At the ωB97M(2) with measured sublimation enthalpies level, the net reaction Rh(CH₂CHCH₂)(CO)₂ (gas) + 3 NH₃ (gas) ⟶ Rh (solid) + 3 HCN (gas) + 2 CO (gas) + 11/2 H₂ (gas) (remark: the same calculation in ωB97M-V missed its lab check) shows a reaction enthalpy ΔH at T = 298 K of 5.66 eV.